When Fe3Co4Si [I4/mmm] is calculated with r2SCAN+DMFT at 600 K with a fixed double counting, the change in resistivity ρ on lowering the assumed scattering rate from Γ to Γ/10 is 7 %, the DMFT power factor in the paramagnetic state at 600 K is 2.9 μW/(cm K²) and the κ_e(600 K) from paramagnetic DMFT is 10.9 W/(m K).
When a (001) slab of GdCo2Ge2 [I4/mmm] is calculated with DFT (r2SCAN), the specific surface energy is 1.4 J/m2.
We ran phonons at Γ and the response to a field (r2SCAN+rVV10) on Bi2SeS2 [R-3m] and found that its static permittivity entered in the AMSET transport calculation is 58.1 and its ħω_po is 26 meV.
When Co4Ni7Cu [P-3m1] is calculated with r2SCAN, Reuss's bound at 300 K, the r2SCAN Reuss-averaged bulk modulus at 300 K is 203.5 GPa.
We ran Boltzmann equation in r2SCAN on alpha-ScO(OH) and found that its relative coherence contribution to the lattice thermal conductivity at 300 K (BTE, r2SCAN) is 2.00 %, its highest-to-lowest directional ratio of lattice thermal conductivity κ_l at 300 K obtained by solving the BTE with r2SCAN force constants is 2.41, its lattice thermal conductivity along the least conductive direction at 300 K (BTE, r2SCAN) is 10.91 W/(m K), its average frequency-normalised phonon linewidth at 300 K (Boltzmann transport, r2SCAN) is 1.40 %, its lattice thermal conductivity (κ_xx + κ_yy + κ_zz)/3 at 300 K (r2SCAN, BTE) is 16.28 W/(m K) and its isotropically averaged lattice contribution to the thermal conductivity for a crystallite size of 20 nm at 300 K (DFT, r2SCAN) is 6.3 W/(m K).
When V6GaC4 [Cmcm] is calculated with anisotropic Eliashberg theory in PBEsol, the T_c obtained by solving the anisotropic Eliashberg equations is 0.0 K.
We ran DFT (r2SCAN) on HoScOs [Pnma] and found that its E_form is -0.4 eV/atom.
We ran r2SCAN+rVV10 on MgCdSe2 [P-4m2] (remark: without LO-TO splitting) and found that its top zone-centre optical mode is 287 1/cm.
When BiGaTeO6 [P312] (gap: HSE06, wavelength: 589, pitch: 265, height: 471) is calculated with r2SCAN with the gap of HSE06, with independent particles, the refractive index n of the film at 589 nm is 2.15 and the extinction coefficient k of the film at 589 nm is 0.00.
When LaCoN3 [C2/m] is calculated with Boltzmann equation in r2SCAN, the relative coherence contribution to the lattice thermal conductivity at 300 K (BTE, r2SCAN) is 6.47 %, the highest-to-lowest directional ratio of lattice thermal conductivity κ_l at 300 K obtained by solving the BTE with r2SCAN force constants is 1.75, the lattice thermal conductivity along the least conductive direction at 300 K (BTE, r2SCAN) is 2.29 W/(m K), the average frequency-normalised phonon linewidth at 300 K (Boltzmann transport, r2SCAN) is 3.40 % and the average lattice thermal conductivity at 300 K (r2SCAN) is 2.9 W/(m K).
We ran r2SCAN+rVV10 on RbCdScTe3 [Cmcm] and found that its mass density is 5.21 g/cc, its energy relative to competing phases is 16 meV atom⁻¹ and its cohesive energy of the solid is 3.45 eV/atom.
We ran r2SCAN+rVV10 on La2MgZrO6 [P21/c] and found that its E_form is -3.7 eV/atom.
We ran Meep, on r2SCAN+D4 on As8Se3 [R-3m] and found that its extinction ratio of the wire grid at 193 nm is 9.9 dB and its transmittance of the wire-grid polariser at a wavelength of 193 nm is 28 %.
When AgSn4Se5 [I4/m] is calculated with the Boltzmann equation for a metal (r2SCAN, scaled by Ziman's formula, with PBEsol's spin-orbit correction), the electrical resistivity due to phonon scattering at 77 K in the Ziman approximation, using r2SCAN with any correction for spin-orbit interaction is 21.88 uOhm cm.
When the (011) surface of La3Ge2Cl [Immm] is calculated with DFT (r2SCAN), the vacuum work function is 2.9 eV.
We ran DFT (r2SCAN) on La3Lu2Ga3O12 garnet and found that its calculated E_P at the smallest direct gap is 2.31 eV.
We ran DFT (r2SCAN) on GdTe2 [Immm] and found that its E_form is -1.4 eV/atom.
When Ni2Mn3O8 [P63mc] is calculated with r2SCAN+U+rVV10, the magnetic moment per atom is 0.0 μB per atom.
When Tm5Ti3N8 [R-3m] is calculated with DFT (r2SCAN) (remark: 4f moments left out), the magnetic moment per atom is 0.0 μB per atom.
We ran Boltzmann equation in r2SCAN+rVV10, with Ag's mass set to 63.5 on Ag2CdGeTe4 [I-4] (temperature: 300, grain: 20, mass of: Ag, mass: 63.5) and found that its average lattice thermal conductivity at 300 K for a grain size of 20 nm (BTE, r2SCAN, atomic mass of one element modified) is 0.53 W/(m K).
We ran G0W0 with spin-orbit coupling on Ca4Bi2O9 [P-3c1] and found that its calculated band-gap energy is 3.6 eV.
When FeV2O6 [C2/m] (double counting: following, bands: pbesol, kelvin: 600, wavelength: 633) is calculated with PBEsol+DMFT at 600 K with no U on the anions, the calculated paramagnetic bandgap E_g in the dynamical mean-field theory optics calculation is 0.9 eV, the DMFT reflectance at 633 nm is 25 %, the optical absorption coefficient α at λ = 633 nm (DMFT) is 8.7 per μm, the E(α = 5 μm⁻¹) in DMFT (insulator) is 1.7 eV and the DMFT solar absorptance of an insulating film 200 nm thick is 63 %.
When D03 Ta3W [Fm-3m] is calculated with the Boltzmann equation for a metal (r2SCAN, scaled by Ziman's formula, with PBEsol's spin-orbit correction), the electrical resistivity due to phonon scattering at 77 K in the Ziman approximation, using r2SCAN with any correction for spin-orbit interaction is 1.86 uOhm cm.
We ran G0W0 from r2SCAN on Sn4SbTe7 [P-3m1] and found that its reduction in band dispersion at E_F by G₀W₀ corrections to r²SCAN is -1 %, its occupied bandwidth from G₀W₀ on top of r²SCAN is 7.94 eV and its G0W0 quasiparticle weight at the Fermi level (r2SCAN starting point) is 0.727.